First-principles data

| formula | symmetry | case | functional | E_vac − EF [eV] |
|---|---|---|---|---|
| tetragonal Au₇Hf₂Y | P4/nmm | (111) slab | r2SCAN meta-GGA | 4.30 |
| In4PbBi3 | I4/mcm | (114) surface | r2SCAN+rVV10 | 4.17 |
| orthorhombic Fe₂GeB₂ | Cmmm | (131) slab | r2SCAN meta-GGA | 4.75 |
| HfAl2Si | I4/mmm | (101) surface | r2SCAN meta-GGA | 4.28 |
| cubic InAuHf | F4̄3m | (210) slab | DFT (PBEsol) | 4.22 |
| ErPt2 | Fd-3m | (110) surface | r2SCAN meta-GGA | 4.10 |
| Zr6CuAu2 | P-62m | (10-10) surface | r2SCAN meta-GGA | 3.89 |
| Zr2Te | P4/nmm | (001) surface | r2SCAN meta-GGA | 4.01 |
| orthorhombic Cu₂MnSr₂N | Cmmm | (150) slab | r2SCAN meta-GGA | 2.83 |
| Y2CdGa3Ge | Cmcm | (190) surface | r2SCAN meta-GGA | 4.01 |
| YAlGeTe | P-3m1 | (0001) surface | r2SCAN meta-GGA | 5.66 |
| tetragonal VAs₂ | I4/mcm | (211) slab | r2SCAN meta-GGA | 4.58 |
| orthorhombic ZrSi | Cmcm | (010) slab | r2SCAN meta-GGA | 4.50 |
| monoclinic Ag₂Te₂S | C2/m | (201̄) slab | r2SCAN+rVV10 | 5.12 |
| tetragonal PbPt₂Er₂Sm₃ | I4̄2m | (102) slab | r2SCAN meta-GGA | 3.24 |
| tetragonal Ir₂Os | P4/mmm | (113) slab | r2SCAN+rVV10 | 5.50 |